binary-encounter-Bethe (BEB) theory on Hartree-Fock orbitals with an ωB97M-V threshold gives gaseous CoOBr2 (name: dibromooxocobalt) (remark: not checked against measurements; its ionization threshold is unsure) a total electron ionization cross section at 12 eV of 0.251 Å², a total electron ionization cross section at 15 eV of 2.02 Å² and a total electron ionization cross section at 20 eV of 4.68 Å².
rev-vdW-DF2//r2SCAN+rVV10 gives the etch step CF4(g) → CF3 (on 3 Ti) + F (on 3 Ti) (CF4 breaking its C-F bond) on clean TiN(111), Ti-terminated (surface area of 0.93 nm² per cell) (remark: not checked against measurements; r2SCAN+rVV10's magnetism here may be an artefact) a transition state energy with respect to the separated reactants of 0.40 eV.
LAK on r2SCAN geometries predicts that an O atom (bonded to 2 Ga and 2 Zn at 1.83 to 2.14 Å) in amorphous GaZnO_x (Ga/Zn = 1/2) (defect-free, melt-quenched sample 5) (remark: such values missed their lab check; a learned potential made the glass; the sign means little, as η is near 1) has a C_Q(¹⁷O) of 1.66 MHz.
HSE06 hybrid DFT predicts that As on Si's site next to Ti on Si's site in 4H-SiC (P63mc) (in its lowest form at each charge) (remark: the pair may not be bound; not checked against measurements) has an ε(+1/0) − E_VBM at ΔV/V = -1.5% (hydrostatic) of 2.522 eV, an ε(+1/0) − E_VBM at ΔV/V = +1.5% (hydrostatic) of 2.436 eV, a (+1/0) charge transition level above the VBM at -2% biaxial strain in the (001) plane of 2.526 eV, a (+1/0) charge transition level above the VBM at +2% biaxial strain in the (001) plane of 2.264 eV, an ε(+1/0) − E_VBM for the lowest-energy orientation under [100] uniaxial stress at -1% strain of 2.426 eV and an ε(+1/0) − E_VBM for the lowest-energy orientation under [100] uniaxial stress at +1% strain of 2.403 eV.
r2SCAN on HSE06 geometries gives a pair made of B on the Ga site and a Ga antisite on the As site (B_Ga–Ga_As) in GaAs (charge -1, spin 1/2, about Cs symmetry, nucleus: As with 4 Ga at 2.46 Å, 8.01 Å from the atom with the most spin, mean of 2 alike) (remark: the isotropic part lacks core polarization; in a test radical the isotropic part was over 25% off the all-electron value) an A_iso(⁷⁵As) of 18.1 MHz and a b(⁷⁵As) (anisotropic hf term, A∥ = a + 2b) of 8.77 MHz.
HSE06 hybrid DFT predicts that a pair made of S on the O site and a Cu interstitial defect (S_O–Cu_i) in quartz (SiO2) (P3221) (charge 0, spin 1/2, about C1 symmetry, nucleus: O with 2 Si at 1.61 to 1.63 Å, 3.4 Å from the atom with the most spin) (remark: this charge is never the stable one) has a ¹⁷O HFC principal value Aii (lowest in magnitude) of -8.28 MHz, an oxygen-17 hyperfine interaction tensor eigenvalue with the middle absolute value of -8.50 MHz, a largest-magnitude principal value of the ¹⁷O hyperfine tensor of -16.7 MHz and an A_iso^core(¹⁷O) of 1.82 MHz.
r2SCAN meta-GGA gives an O atom (bonded to 1 In and 2 Ga; to 2 In and 1 Ga without the defect; 3.35 Å from the defect) at interstitial H (charge -1; as a hydroxyl; nearest metals Ga at 2.5 Å, In at 2.7 Å, Ga at 3.1 Å, In at 3.2 Å and Ga at 3.2 Å) in amorphous InGaO_x (In/Ga = 1/2) (remark: such values missed their lab check; a learned potential made the glass; the structure isn't a minimum in HSE06; metals trap two of the electrons, and in HSE06 such forms are almost never as stable as charge +1; includes a lasting rearrangement of the glass) a C_Q(¹⁷O) of 5.40 MHz and a ηQ of 0.17.
HSE06 hybrid DFT predicts that a pair made of Al on the Zr site and Al on the Zr site (Al_Zr–Al_Zr) in monoclinic ZrO2 (P21/c) (charge -1, spin 1/2, about C1 symmetry, nucleus: Zr with 7 O at 2.09 to 2.25 Å, 4.0 Å from the atom with the most spin) (remark: this charge is never the stable one; the isotropic part is numerically unsure by about 3 MHz; the isotropic part lacks core polarization) has an A(⁹¹Zr) principal value (smallest in magnitude) of 0.16 MHz, an A(⁹¹Zr) principal value (middle in magnitude) of 0.35 MHz and a ⁹¹Zr hyperfine interaction tensor eigenvalue of greatest magnitude of -1.91 MHz.
HSE06-D3(BJ)//r2SCAN+rVV10 gives the reaction O-H* + SiCl4 → O-SiCl3* + HCl (first ligand exchange) on hydroxylated wurtzite ZnO(0001), with 5.6 bridging OH per nm² (1.08 nm² cell) (remark: r2SCAN+rVV10 missed its lab check on barriers; the polar slab has an unscreened field; the products lie above the transition state; the saddle covers only part of the step) an activation energy Ea measured from the adsorbed state of 0.50 eV and a TS energy relative to isolated reactants of -1.52 eV.
rev-vdW-DF2 gives the cyclo-CCHCH2CHCHCHCHCH adsorption structure on Rh(100) a Bader net charge Q_ads of -0.39 e, a ΔΦ (after minus before adsorption) at one adsorbate per 1.16 nm² of -0.91 eV and a wavenumber of the stiffest harmonic adsorbate mode of 3030 cm⁻¹.
LAK on r2SCAN geometries predicts that a Ga atom (bonded to 4 O at 1.85 to 1.91 Å) in amorphous GaZnO_x (Ga/Zn = 2/1) (defect-free, melt-quenched sample 7) (remark: such values missed their lab check; a learned potential made the glass) has a ⁷¹Ga NMR quadrupolar coupling parameter C_Q of -13.4 MHz.
r2SCAN molecular dynamics gives the recoil ejection of HfCl from the surface of amorphous HfO2 after 0.8 per nm² O-to-2 Cl replacements on the bare surface (single trajectory, E_recoil = 20.46 eV, HfCl with its bridging ligands kicked collectively along the outward normal, 5 Hf–O + 1 Cl–Hf bonds to the surface, Hf depth 1.50 Å below the top atom, cell area 1.19 nm², 0 K, leaving fragment = kicked atoms + ligands still attached − any lost) (remark: a learned potential made the glass) a M_frag (atomic spheres) at 13.7 fs of 0.00 μ_B, a M_frag (atomic spheres) at 25.08 fs of 0.00 μ_B, a M_frag (atomic spheres) at 39.47 fs of 0.00 μ_B, a M_frag (atomic spheres) at 53.89 fs of 0.00 μ_B, a M_frag (atomic spheres) at 69.73 fs of 0.00 μ_B and a M_frag (atomic spheres) at 89.2 fs of 0.00 μ_B.
r2SCAN-D4//ωB97X-D3(BJ) predicts that the gas-phase ligand exchange Ti(N(CH3)2)3Cp + AlH3 → TiH(N(CH3)2)3 + AlH2Cp (remark: not checked against measurements) has an enthalpy of reaction at 298 K of 57.5 kJ/mol.
r2SCAN meta-GGA predicts that Hf0.5Zr0.5O2 (polar orthorhombic Pca2₁) doped with Gd on 12.5% of the cation sublattice and charge-balanced by vacancies on 3.12% of O sites (on a (111) polar-phase template at -2% epitaxial strain, in its own energetically favored orientation, one Hf14Zr14Gd4O62 quasirandom configuration) (remark: not checked against measurements) has an energy relative to the polar o-phase (Pca2_1) film of -0.1 meV per formula unit.
r2SCAN meta-GGA predicts that InGaZnO4 (R3m) with Ti on 4% of the In sites (4.9×10²⁰ cm⁻³) (crystal with Ga and Zn in separate layers, periodic array of neutral dopants, at the undoped r2SCAN lattice, no spin-orbit coupling) (remark: not checked against measurements) has a doped-to-undoped band velocity ratio at the Fermi surface, corrected for supercell band folding of 0.78, a spectral weight of the unfolded band at the Fermi surface of 74 %, a Ti contribution to the band at the Fermi level of 17 % and a contribution of the replaced host atom to the band at the Fermi surface before doping of 1.2 %.
transition-state theory with Eckart tunneling on PBE0-D3(BJ)//ωB97X-D3(BJ) predicts that the gas-phase reaction Hf(MeCp)2(CH3)2 + Si(OH)2(OSiH3)2 → Hf(OSi(OH)(OSiH3)2)(MeCp)2(CH3) + CH4 (second reactant: a molecular model of a geminal silanol; surface modeled: silica) (remark: not checked against measurements; overstated, as the saddle lies below the reactants) has a base-10 logarithm of the limiting high-pressure rate constant k∞ in cm³ molecule⁻¹ s⁻¹ at 100 °C of -17.9, a base-10 logarithm of the limiting high-pressure rate constant k∞ in cm³ molecule⁻¹ s⁻¹ at 200 °C of -18.0, a base-10 logarithm of the limiting high-pressure rate constant k∞ in cm³ molecule⁻¹ s⁻¹ at 300 °C of -18.1 and a base-10 logarithm of the limiting high-pressure rate constant k∞ in cm³ molecule⁻¹ s⁻¹ at 400 °C of -18.1.